Calculated properties

We ran RPBE//rev-vdW-DF2 on Mo(110) slab with a BH adsorbate layer (simulation cell of 1.12 nm² in the surface plane) (remark: at best metastable in rev-vdW-DF2) and found that its mean formation energy per adsorbate (23.2 per nm², against BH3(g) and H2(g)) is -1.05 eV.

We ran optB88-vdW//rev-vdW-DF2 on an adsorbed layer of atomic chlorine on MoSi2(110) (tetragonal phase, Mo/Si-terminated) (simulation cell of 1.25 nm² in the surface plane) (remark: not checked against measurements) and found that its mean formation energy per adsorbate (10.4 per nm², against Cl2(g)) is -1.72 eV and its mean formation energy per adsorbate (11.2 per nm², against Cl2(g)) is -1.60 eV.

When an atomic F adlayer on the Si/Ti-terminated C54-TiSi2(131) surface (a < b < c) (simulation cell of 1.11 nm² in the surface plane) is calculated with RPBE//rev-vdW-DF2 (remark: not checked against measurements; the surface itself rearranges; lies above a mixture of thinner and denser layers in rev-vdW-DF2), the mean formation energy per adsorbate (14.5 per nm², against F2(g)) is -3.40 eV.

We ran r2SCAN+rVV10//rev-vdW-DF2 on Al-terminated NiAl(100) with an adlayer of NH (simulation cell of 1.0 nm² in the surface plane) (remark: not checked against measurements; the surface itself rearranges; lies above a mixture of thinner and denser layers in rev-vdW-DF2) and found that its mean formation energy per adsorbate (4.0 per nm², against NH3(g) and H2(g)) is -1.25 eV.

We ran rev-vdW-DF2 on atomic Mo adlayer on Si-terminated Mo5Si3(110) (simulation cell of 1.01 nm² in the surface plane) (remark: not checked against measurements) and found that its mean formation energy per adsorbate (1.0 per nm², against Mo(s)) is 1.62 eV, its mean formation energy per adsorbate (14.9 per nm², against Mo(s)) is 0.57 eV and its mean formation energy per adsorbate (17.9 per nm², against Mo(s)) is 0.72 eV.

We ran rev-vdW-DF2 on self-adsorbed atomic Ir on Ir(211) (simulation cell of 1.09 nm² in the surface plane) (remark: not checked against measurements; lies above a mixture of thinner and denser layers in rev-vdW-DF2) and found that its mean formation energy per adsorbate (3.7 per nm², against Ir(s)) is 0.16 eV, its mean formation energy per adsorbate (9.1 per nm², against Ir(s)) is 0.09 eV, its mean formation energy per adsorbate (12.8 per nm², against Ir(s)) is 0.08 eV and its mean formation energy per adsorbate (14.6 per nm², against Ir(s)) is 0.06 eV.

When cyclopentadienyl on the Ru(10-11) surface (simulation cell of 0.93 nm² in the surface plane) is calculated with RPBE//rev-vdW-DF2 (remark: not checked against measurements; a forced packing, past saturation), the mean formation energy per adsorbate (4.3 per nm², against CH4(g) and H2(g)) is 6.74 eV.

We ran optB88-vdW//rev-vdW-DF2 on Al-terminated Al3Ta(110) with an adlayer of NH2 (simulation cell of 1.4 nm² in the surface plane) (remark: not checked against measurements) and found that its mean formation energy per adsorbate (0.7 per nm², against NH3(g) and H2(g)) is -1.26 eV, its mean formation energy per adsorbate (2.9 per nm², against NH3(g) and H2(g)) is -1.17 eV, its mean formation energy per adsorbate (4.3 per nm², against NH3(g) and H2(g)) is -1.10 eV, its mean formation energy per adsorbate (5.7 per nm², against NH3(g) and H2(g)) is -1.02 eV and its mean formation energy per adsorbate (7.2 per nm², against NH3(g) and H2(g)) is -0.95 eV.

We ran rev-vdW-DF2 on an adlayer of dmap on Si-terminated NiSi2(111) (1.54 nm² cell, dmap: 1-dimethylamino-2-propoxide) (remark: not checked against measurements) and found that its mean formation energy per adsorbate (0.7 per nm², against CH4(g), H2O(g), NH3(g) and H2(g)) is 2.63 eV, its mean formation energy per adsorbate (1.3 per nm², against CH4(g), H2O(g), NH3(g) and H2(g)) is 2.62 eV, its mean formation energy per adsorbate (2.0 per nm², against CH4(g), H2O(g), NH3(g) and H2(g)) is 2.60 eV, its mean formation energy per adsorbate (2.6 per nm², against CH4(g), H2O(g), NH3(g) and H2(g)) is 2.83 eV, its mean formation energy per adsorbate (3.3 per nm², against CH4(g), H2O(g), NH3(g) and H2(g)) is 2.98 eV and its mean formation energy per adsorbate (3.9 per nm², against CH4(g), H2O(g), NH3(g) and H2(g)) is 3.33 eV.

We ran optB88-vdW//rev-vdW-DF2 on O adatom layer on CoSi2(110) terminated by both Co and Si atoms (simulation cell of 1.21 nm² in the surface plane) (remark: not checked against measurements) and found that its mean formation energy per adsorbate (0.8 per nm², against O2(g)) is -3.82 eV, its mean formation energy per adsorbate (2.5 per nm², against O2(g)) is -3.80 eV and its mean formation energy per adsorbate (4.9 per nm², against O2(g)) is -3.79 eV.

When an adsorbed CH3C layer on the Si-terminated (210) surface of HfSi (lattice constants b < c < a) (simulation cell of 1.07 nm² in the surface plane) is calculated with r2SCAN+rVV10//rev-vdW-DF2 (remark: not checked against measurements), the mean formation energy per adsorbate (8.4 per nm², against CH4(g) and H2(g)) is 2.28 eV, the mean formation energy per adsorbate (9.4 per nm², against CH4(g) and H2(g)) is 2.47 eV, the mean formation energy per adsorbate (10.3 per nm², against CH4(g) and H2(g)) is 2.66 eV and the mean formation energy per adsorbate (11.2 per nm², against CH4(g) and H2(g)) is 2.82 eV.

We ran optB88-vdW//rev-vdW-DF2 on Rh(211) bearing an EtCp adlayer (simulation cell of 1.07 nm² in the surface plane) (remark: not checked against measurements) and found that its mean formation energy per adsorbate (0.9 per nm², against CH4(g) and H2(g)) is 4.45 eV, its mean formation energy per adsorbate (1.9 per nm², against CH4(g) and H2(g)) is 4.49 eV, its mean formation energy per adsorbate (2.8 per nm², against CH4(g) and H2(g)) is 4.81 eV and its mean formation energy per adsorbate (3.7 per nm², against CH4(g) and H2(g)) is 5.44 eV.